Calculated properties

Within PET-OMat-S (machine-learned potential), trigonal YGa2Si2 [P-3m1] is found to have a bulk modulus B of 61 GPa.
rhombohedral Hf2CAs [R3m] was studied in PET-MAD-S 1.6 (machine-learned potential), where its bulk modulus B equals 158 GPa.
tetragonal Nb10FeRe [I4/mmm] was studied in MACE-MPA-0 (machine-learned potential), where its bulk modulus B equals 203 GPa.
Within PET-OMAD-S+D3(BJ) (machine-learned potential), tetragonal HgZn4SSe4 [I-4m2] is found to have a bulk modulus B of 68 GPa.